amorphous InGaZnO4, O atom (neighbours Zn at 2.04 Å (which has 4 O), In at 2.08 Å (5 O), Zn at 2.09 Å (4 O), In at 2.11 Å (5 O); 2.75 Å from the defect) at an O vacancy (charge 0; the missing O was bonded to 2 In and 1 Zn; nearest metals Zn at 1.7 Å, In at 1.8 Å, In at 2.2 Å, Zn at 2.7 Å and Zn at 3.1 Å) by HSE06 ΔSCF on r2SCAN geometries (remark: not checked against measurements; a learned potential made the glass) → O 1s core-level binding energy shift relative to the O average in the defect-free film -0.39 eV